Computed values

## InSiS3 (space group P-31m)
PET-MAD-S 1.6+D3(BJ) (machine-learned potential) results
min. optical phonon freq. at Γ (imag. as negative): 59.70 cm-1

## Ga₅AlSb₄As₂ (space group P3m1)
PBEsol results
min. optical phonon freq. at Γ (imag. as negative): 29.43 cm-1

## lutetium orthotantalate (space group P2/c), +2.4% uniaxial strain along [010]
PBEsol results
min. optical phonon freq. at Γ (imag. as negative): 76.00 cm-1

## SrCaPI (space group R3m)
PET-OMAD-S (machine-learned potential) results
min. optical phonon freq. at Γ (imag. as negative): 62.77 cm-1
orientation-averaged phonon thermal conductivity at 300 K: 1.859 W/(m·K)
300 K lattice thermal conductivity (LTC) transverse to the c axis: 2.153 W/(m·K)
c-axis κ_lat at 300 K: 1.273 W/(m·K)
average κL at 300 K (isotopically pure): 1.865 W/(m·K)